Computed values

We ran transition-state theory on r2SCAN+rVV10 (no better than guessing on published processes) on the initial uptake of HfCl4 after the inhibitor diethyl disulfide (100 Pa; a full layer wherever it stays) on bare W(110) versus amorphous SiO2 with 4.1 OH per nm² (precursor at 10 Pa) (remark: this method missed its lab check on sticking probabilities; first steps on ideal surfaces, not a film's selectivity; one patch of a glass that a learned potential made; the limits are for a further step that takes 1 s or no time; the slab has a lower form; this approach missed its lab check on selectivity; uptake on W(110) is rough) and found that its log10 uptake-rate ratio, W(110) over SiO2, at 150 °C (lower bound) is -11.5, its log10 uptake-rate ratio, W(110) over SiO2, at 250 °C (lower bound) is -12.8, its log10 uptake-rate ratio, W(110) over SiO2, at 350 °C (lower bound) is -13.5, its upper bound of log_10(r_W(110)/r_SiO2), r = uptake rate, at 150 °C is -4.6, its upper bound of log_10(r_W(110)/r_SiO2), r = uptake rate, at 250 °C is -4.6 and its upper bound of log_10(r_W(110)/r_SiO2), r = uptake rate, at 350 °C is -4.5.